We ran r²SCAN on the (0001) surface of InNbO3 (R-3) and found that its surface energy γ is 0.0 J/m².
When monoclinic AlCu4Si (P2_1/m, No. 11) is calculated with r²SCAN, the bulk elastic modulus is 152 GPa.
When tetragonal vanadium trifluoride oxide (P-42_1m, No. 113) is calculated with r²SCAN, the shear modulus of elasticity is 10 GPa and the Young modulus is 23 GPa.
When cubic InNbRu2 (Fm-3m, No. 225) (temperature: 300) is calculated with Boltzmann equation in r2SCAN+rVV10 (remark: without scattering by electrons), the average lattice thermal conductivity at 300 K (r2SCAN+rVV10) is 21.5 W/(m K), the lowest principal lattice thermal conductivity at 300 K from the phonon Boltzmann equation with r2SCAN force constants is 21.48 W/(m K) and the ratio of maximum to minimum directional lattice thermal conductivity at 300 K from the Boltzmann transport equation with the r2SCAN functional is 1.00.
We ran r2SCAN+rVV10 on monoclinic ordered FeTe1.5Se0.5 (Pm, No. 6) and found that its formation energy from the elements is -0.1 eV/atom.
We ran r2SCAN+U on orthorhombic Pt3ZnO7 (Pmn2_1, No. 31) (temperature: 300) and found that its largest eigenvalue of κ_lat (r2SCAN+U, phonon BTE, T = 300 K) is 60.00 W/(m K), its κl,avg (300 K, isotopically pure, BTE, r²SCAN+U) is 32.88 W/(m K), its four-phonon scattering fraction for heat-carrying modes at 300 K from the Boltzmann transport equation with r2SCAN+U is 8.0 %, its phonon mean free path at 50% cumulative lattice thermal conductivity at 300 K (BTE, r2SCAN+U) is 91.8 nm, its a-axis lattice thermal conductivity κ_lat at 300 K (r2SCAN+U, phonon BTE) is 60.00 W/(m K) and its b-axis lattice thermal conductivity κl at T = 300 K from Boltzmann transport theory at the r²SCAN+U level is 11.70 W/(m K).
When monoclinic calcium ferrate(IV) (P2_1/m, No. 11) is calculated with r²SCAN, the V/N is 11 A^3/atom.
When the (511) surface of PdZn (Cmmm) is calculated with r²SCAN, the surface energy γ is 1.4 J/m².
When monoclinic RuFe3B16 (P2/m, No. 10) (double counting: fixed, bands: r2scan, kelvin: 600, wavelength: 5000) is calculated with r2SCAN+DMFT at 600 K with a fixed double counting, paramagnetic, from the conductivity under 0.5 eV, the plasma energy ħω_p from σ1(ω) below 0.5 eV in dynamical mean-field theory is 3.53 eV.
We ran Boltzmann equation in PET-MAD, on a structure that the potential relaxed and DFT didn't on orthorhombic ReYCs2N4 (Pmn2_1, No. 31) (temperature: 300) and found that its wave-like tunneling fraction of κL at 300 K from the Boltzmann transport equation with a machine learning potential is 28.90 %, its four-phonon scattering rate normalized to the total rate for heat-carrying phonons at 300 K (BTE with MLP force constants) is 14.2 %, its phonon mean free path at 50% cumulative lattice thermal conductivity at 300 K (BTE, machine-learning potential) is 7.5 nm, its BTE-calculated a-axis lattice thermal conductivity κL at T = 300 K using a machine learning potential (MLP) is 1.08 W/(m K), its bb component of the lattice thermal conductivity tensor at 300 K (BTE with MLIP force constants) is 0.80 W/(m K) and its lattice thermal conductivity κL in the c direction at 300 K from the phonon BTE with a machine learning interatomic potential is 1.03 W/(m K).
We ran r2SCAN+U with the gap of VASP's G₀W₀@r2SCAN, with independent particles on rhombohedral copper(I) chromite (R-3m, No. 166) (gap: G0W0, wavelength: 248, period: 100, width: 30, height: 150) and found that its film refractive index at 248 nm is 2.59 and its imaginary refractive index k of the film at 248 nm is 1.45.
When orthorhombic PtNi2Fe (Cmcm, No. 63) is calculated with GGA-PBEsol, the average current spin polarisation with electron–phonon scattering alone is 93 %, the largest phonon-limited transport spin polarisation along any direction is 95 %, the unsigned mean current spin polarisation with phonon scattering alone is 93 % and the phonon-limited resistivity along the most conductive direction at 300 K is 3.63 μΩ-cm.
In experiments on Bi2O3 (monoclinic, P21/c), the refractive index is 2.45 (at 589 nm, only one index listed). We ran r2SCAN, of the electrons alone, at long wavelengths on cubic bismuth sesquioxide (Fd-3m, No. 227) and found that its Δn is 0.000 and its n is 2.214.
When MoGeSi (P4/nmm) (gap: HSE06, wavelength: 365, period: 100, width: 30, height: 150) is calculated with an index that was given by hand (remark: a lower bound, with an index that was given by hand), the wire grid polarizer contrast ratio at 365 nm is 67.6 dB.
We ran r²SCAN on orthorhombic Ni2RbP2 (Cmcm, No. 63) and found that its a-axis plasma energy ħω_p is 3.32 eV, its plasma frequency for light polarized along b is 4.34 eV, its plasma frequency ωp along c is 0.49 eV and its intermediate-to-minimum plasma frequency ratio is 6.8.
When the (211) surface of In2TeSe2 (I41md) is calculated with r2SCAN+rVV10, the surface energy γ is 0.5 J/m².